Calculations on Ge2BiSbTe5 (P1, no. 1) (P1 atomic arrangement with 33% mixed pairs) with DFT-HSE06 (remark: doubtful: it includes the strain energy of another functional's geometry) yield a total-energy difference E − E(ordered Cm) of 5.064 meV per atom. With MACE-MPA-0 (machine-learned potential), we obtain for Y2HfTiO7 (C2/m) (C2/m order with 0% unlike pairs) a total-energy difference E − E(ordered Cm) of 6.356 meV per atom. With DFT (LDA), we obtain for ScAlN2 (R-3m) (remark: doubtful: it includes the strain energy of another functional's geometry) a total-energy difference E − E(ordered Cm) of -30.75 meV per atom. Calculations on GaAlAs2 (Pmn21) with PET-OMAD-S (machine-learned potential) yield a total-energy difference E − E(ordered Cm) of -0.523 meV per atom.